Simulation summary

Q: What does r2SCAN + SOC give for Cu2MgSiSe2S2 (space group Fmm2, #42)?
A: The undoped Seebeck coefficient at 900 K is -629 μV/K.